DFT results

When ordered W₀.₅Mo₀.₅SSe (No. 6) (under biaxial strain of -4.5% in the (001) plane) is calculated with PBE+D3(BJ), the lowest optical-branch frequency at the BZ center (negative for an imaginary mode) is 136.8 cm⁻¹.

When Al₂O₂Se (No. 139) is calculated with MACE-MPA-0 (machine-learned potential), the lowest optical-branch frequency at the BZ center (negative for an imaginary mode) is -136.7 cm⁻¹.

We ran PBE+D3(BJ) on ordered W₀.₅Mo₀.₅Se₁.₅Te₀.₅ (No. 156) and found that its lowest optical-branch frequency at the BZ center (negative for an imaginary mode) is 29.48 cm⁻¹.

We ran GGA-PBE on ordered Mg₀.₅Zn₀.₅O (No. 160) (under uniaxial strain of +2.4% in the [112̄0] direction) and found that its lowest optical-branch frequency at the BZ center (negative for an imaginary mode) is 115.9 cm⁻¹ and its average electronic part of the relative permittivity is 3.853.

When diamond (C) ((110) biaxial strain, ε∥ = +3%, ε⊥ = 0) is calculated with AIREBO (force field), the lowest optical-branch frequency at the BZ center (negative for an imaginary mode) is 1433 cm⁻¹.

When YLi2B2C (I4/mmm) is calculated with PET-OMat-S (machine-learned potential), the lowest optical-branch frequency at the BZ center (negative for an imaginary mode) is 110.2 cm⁻¹.

When LuAlO₃ (No. 155) (in the ScAlO₃ lattice) is calculated with MACE-MPA-0 (machine-learned potential), the lowest optical-branch frequency at the BZ center (negative for an imaginary mode) is 157.8 cm⁻¹.

We ran SevenNet-l3i5 (machine-learned potential) on HfSe₂ (No. 141) and found that its lowest optical-branch frequency at the BZ center (negative for an imaginary mode) is 22.71 cm⁻¹.

When Fe₃PtPd₄Ni₄ (No. 25) is calculated with EAM (force field), the lowest optical-branch frequency at the BZ center (negative for an imaginary mode) is 75.23 cm⁻¹.

When ordered Si₀.₅Ge₀.₅ (No. 40) (under uniaxial strain of -2% in the [010] direction) is calculated with GGA-PBEsol, the lowest optical-branch frequency at the BZ center (negative for an imaginary mode) is 63.17 cm⁻¹.

We ran GGA-PBEsol on InYO₃ (No. 156) and found that its lowest optical-branch frequency at the BZ center (negative for an imaginary mode) is 109.8 cm⁻¹, its average electronic part of the relative permittivity is 5.048 and its mean long-wavelength refractive index is 2.247.

When La₂ScAlO₆ (No. 123) is calculated with MACE-MPA-0 (machine-learned potential), the lowest optical-branch frequency at the BZ center (negative for an imaginary mode) is -94.84 cm⁻¹.

When CaGaSnH (P3m1) is calculated with GGA-PBE, the lowest optical-branch frequency at the BZ center (negative for an imaginary mode) is 117.3 cm⁻¹.

When a nanosheet of Sn₃PbO₄ (in-plane uniaxial ε = +0.8%, ⊥ shortest lattice translation) is calculated with GGA-PBEsol, the lowest optical-branch frequency at the BZ center (negative for an imaginary mode) is 52.53 cm⁻¹.

When In₂O (No. 224) is calculated with SevenNet-l3i5 (machine-learned potential), the lowest optical-branch frequency at the BZ center (negative for an imaginary mode) is -101.4 cm⁻¹.

We ran PET-OMAD-S (machine-learned potential) on Na₄TiP₂O₉ (No. 67) (under uniaxial strain of +1% in the [001] direction) and found that its lowest optical-branch frequency at the BZ center (negative for an imaginary mode) is -99.79 cm⁻¹.

When a nanosheet of PtS₂ is calculated with GGA-PBEsol, the lowest optical-branch frequency at the BZ center (negative for an imaginary mode) is 298.5 cm⁻¹.

When anhydrite II (CaSO₄) (under biaxial strain of -3% in the (010) plane) is calculated with GGA-PBEsol, the lowest optical-branch frequency at the BZ center (negative for an imaginary mode) is 46.22 cm⁻¹, the average electronic part of the relative permittivity is 2.803 and the mean long-wavelength refractive index is 1.674. In the lab, unstrained CaSO4 (Cmcm) shows a refractive index of 1.576 (at 589 nm). In the lab, unstrained CaSO4 (anhydrite, Cmcm) shows an electronic permittivity of 2.5 (polycrystal, optical frequencies).

When YAg2 (P6/mmm) (on the lattice of YGa2) is calculated with GGA-PBEsol (remark: doubtful), the lowest optical-branch frequency at the BZ center (negative for an imaginary mode) is -94.27 cm⁻¹.

When MgAg2 (Immm) (-1.5% uniaxial strain along [001]) is calculated with r²SCAN, the lowest optical-branch frequency at the BZ center (negative for an imaginary mode) is 103.9 cm⁻¹.

We ran GGA-PBE on ScInN2 (R-3m) and found that its lowest optical-branch frequency at the BZ center (negative for an imaginary mode) is 128.6 cm⁻¹.

We ran GGA-PBEsol on SnSi3C4 (P-43m) (+1% uniaxial strain along [111], other dimensions held) and found that its lowest optical-branch frequency at the BZ center (negative for an imaginary mode) is 216.9 cm⁻¹.

We ran DFT-LDA on Al₂NP (No. 160) and found that its lowest optical-branch frequency at the BZ center (negative for an imaginary mode) is 153.6 cm⁻¹.

When ordered Cd₀.₅Zn₀.₅S₀.₅Se₀.₅ (No. 156) (under biaxial strain of -1.5% in the (0001) plane) is calculated with Stillinger-Weber (force field), the lowest optical-branch frequency at the BZ center (negative for an imaginary mode) is 93.95 cm⁻¹.

When IrPtAl₂ (No. 123) (under biaxial strain of +1% in the (001) plane) is calculated with SevenNet-0 (machine-learned potential), the lowest optical-branch frequency at the BZ center (negative for an imaginary mode) is 14.27 cm⁻¹.

We ran Stillinger-Weber (force field) on Hg₆S₃Se₂Te (No. 8) and found that its lowest optical-branch frequency at the BZ center (negative for an imaginary mode) is 41.54 cm⁻¹.

We ran DFT-LDA on ordered In₀.₅Al₀.₅N (No. 156) (under biaxial strain of +2% in the (0001) plane) and found that its lowest optical-branch frequency at the BZ center (negative for an imaginary mode) is 151.1 cm⁻¹.

When spinel MgNi₂O₄ is calculated with MACE-MPA-0 (machine-learned potential), the lowest optical-branch frequency at the BZ center (negative for an imaginary mode) is -113.9 cm⁻¹.

We ran GGA-PBEsol on ordered Ba₀.₅Sr₀.₅ZrO₃ (No. 38) and found that its lowest optical-branch frequency at the BZ center (negative for an imaginary mode) is -29.70 cm⁻¹, its average electronic part of the relative permittivity is 4.782 and its mean long-wavelength refractive index is 2.187.

When antifluorite Li₂Se is calculated with PBE+D3, the lowest optical-branch frequency at the BZ center (negative for an imaginary mode) is 302.4 cm⁻¹.

We ran DFT-LDA on TlAgI₂ (No. 123) and found that its lowest optical-branch frequency at the BZ center (negative for an imaginary mode) is -36.80 cm⁻¹.

We ran GFN1-xTB (tight binding) on CuPt-ordered Ga2PAs (R3m) (+2.25% biaxial strain in the (0001) plane) and found that its lowest optical-branch frequency at the BZ center (negative for an imaginary mode) is 59.29 cm⁻¹.